First-principles data

the gas-phase reaction WCl5 + cyclo[NHSiH2NHSiH2] → W(cyclo[NSiH2NHSiH2])Cl4 + HCl, second reactant: a molecular model of a silazane ring of two Si; surface modeled: silicon nitride by ωB97M-V//ωB97X-D3(BJ) (remark: not checked against measurements; a structure keeps a stray imaginary mode; strong spin-orbit coupling is left out) -> activation enthalpy at 298 K (from separated reactants, doublet path) -17.2 kJ/mol
a-InGaZnO4 model prepared by cooling at 270 K/ps, O atom (bonded to 2 In and 2 Zn; to 3 In and 1 Zn without the defect; 3.48 Å from the defect) at interstitial H (charge -1; as a hydroxyl; nearest metals Zn at 2.6 Å, Zn at 2.7 Å, Zn at 2.8 Å, In at 2.9 Å and In at 3.3 Å) by LAK on r²SCAN geometries (remark: such values missed their lab check; a learned potential made the glass; metals trap two of the electrons, and in HSE06 such forms are almost never as stable as charge +1; includes a lasting rearrangement of the glass) -> quadrupole coupling C_Q of ¹⁷O -2.32 MHz
free-standing (110) film of 11 cation layers cut from zinc blende (F-43m) ZnO, indexed on a 4.5 × 4.5 × 4.5 Å cell, bare by r²SCAN+rVV10 (remark: this method missed its lab check) -> change from the bulk in the spacing between cation layers 1 and 2 (counted from the surface, mean of both faces) -17.6 %, change from the bulk in the spacing between cation layers 2 and 3 (counted from the surface, mean of both faces) 4.4 %, change from the bulk in the spacing between cation layers 3 and 4 (counted from the surface, mean of both faces) -2.0 %, change from the bulk in the spacing between cation layers 4 and 5 (counted from the surface, mean of both faces) 0.7 %, change from the bulk in the spacing between cation layers 5 and 6 (counted from the surface, mean of both faces) -0.3 %
the reaction CHOH* → COH* + H* on Co(0001) by rev-vdW-DF2 (remark: this method missed its lab check; no saddle was found on the path) -> energy of the proposed path's top above the adsorbed reactant 0.16 eV
amorphous In-Zn-O with In:Zn = 1:2, O atom (bonded to 1 In and 2 Zn at 1.94 to 2.03 Å), defect-free, quenched sample 1 by r²SCAN (remark: such values missed their lab check; a learned potential made the glass) -> quadrupole coupling C_Q of ¹⁷O 3.71 MHz, field-gradient asymmetry η 0.59
H interstitial near the nitrided SiO2/4H-SiC interface on the polar faces, 1.9 Å into the amorphous SiO2 from interface 1, the Si face, (0001), of 4H-SiC against nitrided SiO2, bonded to 1 N at charge +1, bonded to 1 Si at charge -1 by HSE06 (remark: one site in one model; this method missed its lab check; includes rebonding) -> mass-weighted displacement ΔQ between the charge states (+1/-1) 4.3 amu^½ Å
*NO → *N + *O on TiSi2(021) (C49 phase, Si-terminated, a < c < b) by optB88-vdW//rev-vdW-DF2 (remark: the same calculation in rev-vdW-DF2 missed its lab check; the surface itself rearranges) -> activation barrier from the adsorbed reactant 0.03 eV
polar o-phase (Pca21) ZrO2 (101) film with 8 layers of metal ions and vacuum on both sides, polar axis c, with 1 H2O taken up on each face per 37 Å² cell by PBEsol on r²SCAN+rVV10 geometries (remark: not checked against measurements) -> energy of the crystal that it was cut from relative to the bulk monoclinic (P21/c) phase 52.3 meV per cation
c-Si, Fe in an interstitial position adjacent to H in an interstitial position, charge 0, spin 3/2, about Cs symmetry, nucleus: Fe with 9 Si at 2.39 to 2.88 Å, part of the defect and with the most spin by HSE06 -> net spin on the atom (in its Voronoi cell) 2.777 electrons, net s spin on the atom (in its PAW sphere) 0.017 electrons, net p spin on the atom (in its PAW sphere) 0.018 electrons, net d spin on the atom (in its PAW sphere) 2.704 electrons
the gas-phase reaction AlH2(iPr-amd) → AlH(CH3CH(CH3)NC(CH2)NCH(CH3)CH3) + H2, iPr-amd: N,N'-diisopropylacetamidinate by transition-state theory on ωB97M-V//PBE0-D3(BJ) with Lindemann falloff (remark: this method missed its lab check on main-group rates) -> log10 of the rate constant in s⁻¹ (300 °C, in 100 Pa of N2) -8.1
the reaction BH2F* → BH2* + F* on Mo(321) by optB88-vdW//rev-vdW-DF2 (remark: not checked against measurements) -> reaction energy (each species adsorbed separately) -1.21 eV
the aqueous equilibrium [Sn(H2O)5]²⁺ + C3H4N2 ⇌ [Sn(C3H4N2)(H2O)3]²⁺ + 2 H2O, ligand, in any protonation state: pyrazole by r²SCAN-D4/SMD//B3LYP-D4 with no outer waters (remark: the same calculation in ωB97M-V/SMD missed its lab check; the method's mean absolute error on like measurements is 8.8 log units) -> log10 of the binding constant at 25 °C 1.5